Computed values

interstitial-type H defect near the boundary of non-crystalline La2O3 on non-crystalline SiO2, charge-dependent bonding (+1: 1 La + 1 O, -1: 3 La), 4.0 Å within a-La2O3 from interface 1 by HSE06 (remark: one site in one model; includes a wider rearrangement of the stack; this method missed its lab check) => transition level above valence band of amorphous La2O3 (+1/-1) 3.36 eV, transition level below conduction band of amorphous La2O3 (+1/-1) 1.36 eV, transition level above valence band of amorphous SiO2 (+1/-1) 5.48 eV, transition level below conduction band of amorphous SiO2 (+1/-1) 1.99 eV